## ScGaAl2O6 (R3), Sn substituting for Ga, 1 in 4
LDA results
remark: doubtful
substitution energy: 3.04 eV

## Ni5Au7AgIn3 (Amm2), Al substituting for In (next to 10 Au and 2 Ni), 1 in 6
PBEsol results
substitution energy: -0.67 eV

## zinc-blende BP (F-43m), S substituting for P, 1 in 27
PBEsol results
remark: doubtful
substitution energy: 1.51 eV

## GeSi (No. 44), N_Ge center, in-plane biaxial strain of -1%, (001)-oriented ({100} in the tetragonal setting), 1 of 16 sites doped
PBEsol results
substitution energy: 0.21 eV

## O3SnSr (No. 74), N_O center (3-fold site), 1/24 substitution
WC results
remark: doubtful: it includes the strain energy of another functional's geometry
substitution energy: 4.72 eV

## Co3Ru (No. 194), Pd_Ru center, 1/6 substitution
SevenNet-l3i5 (machine-learned potential) results
substitution energy: 0.18 eV

## FeGeSc (No. 157), Cr_Fe center, 1/9 substitution
PET-OMat-S (machine-learned potential) results
substitution energy: 0.48 eV

## sulvanite-type Cu3TaS4 (P-43m), Sb substituting for S, 1 in 16
revTPSS results
remark: doubtful: it includes the strain energy of another functional's geometry
substitution energy: 2.35 eV

## AsGaLa6 (No. 123), Si_As center, 1/4 substitution
optB88-vdW results
remark: doubtful: it includes the strain energy of another functional's geometry
substitution energy: 1.17 eV

## As2CdSn (No. 166), Zn_Cd center, 1/7 substitution
PBE results
remark: doubtful: it includes the strain energy of another functional's geometry
substitution energy: 0.21 eV

## Al4As6GaIn (No. 3), Sb_As center (next to 4 Al), 1/12 substitution
PBEsol results
substitution energy: 0.80 eV

## Ge5Si5Sn2 (No. 6), Sb_Si center (site 3 of 5), 1/10 substitution
PET-OMat-S (machine-learned potential) results
substitution energy: 0.49 eV

## Co4Ge3Si (No. 146), Ga_Si center, 1/4 substitution
LDA results
remark: doubtful: it includes the strain energy of another functional's geometry
substitution energy: 0.44 eV

## Ge2Si3C3Sn2 (P3m1), Sb substituting for Sn (3-fold site), 1 in 6
PBE results
substitution energy: 1.40 eV

## Ba2I2O (No. 72), Cl_O center, 1/10 substitution
SevenNet-0 (machine-learned potential) results
substitution energy: 0.38 eV

## SnMoS2Se2 (P3m1), Nb substituting for Sn, 1 in 4
PBE+D3(BJ) results
substitution energy: -2.38 eV